Within r²SCAN molecular dynamics, one impact of a neutral 25 eV F atom on Si(100)-(2×1), with one F on each dimer atom (incident along the normal, aimed at a point 0.1 Å from the highest Si atom, on a line that passes 0.59 Å from F 1.5 Å above the top and 0.10 Å from Si at the top, slab at 0 K, depths below the host's highest atom, negative above it) (remark: one trajectory, not a mean) is found to have a depth z of the projectile 24.9 fs into the simulation of -1.46 Å, a depth z of the projectile 30.9 fs into the simulation of -1.04 Å, a depth z of the projectile 85 fs into the simulation of -0.08 Å, a depth z of the projectile 160 fs into the simulation of -1.04 Å, a depth z of the projectile 329.3 fs into the simulation of -1.37 Å and a depth z of the projectile 445.1 fs into the simulation of -0.27 Å.
Within r²SCAN molecular dynamics, one impact of a neutral 50 eV Ar atom on rearranged amorphous Si₃N₄ with NH₂ and NH groups (incident along the normal, on a line that passes 1.32 Å from N 3.1 Å below the top and 1.86 Å from N 2.8 Å below the top, slab at 0 K, depths below the host's highest atom, negative above it) (remark: the slab is thin for this impact; one trajectory, not a mean; a learned potential made the glass) is found to have a depth z of the projectile 25.9 fs into the simulation of 2.64 Å, a depth z of the projectile 32.7 fs into the simulation of 2.87 Å, a depth z of the projectile 60.8 fs into the simulation of 2.50 Å, a depth z of the projectile 107.5 fs into the simulation of 1.57 Å, a depth z of the projectile 176.9 fs into the simulation of -0.02 Å and a depth z of the projectile 219.8 fs into the simulation of -1.12 Å.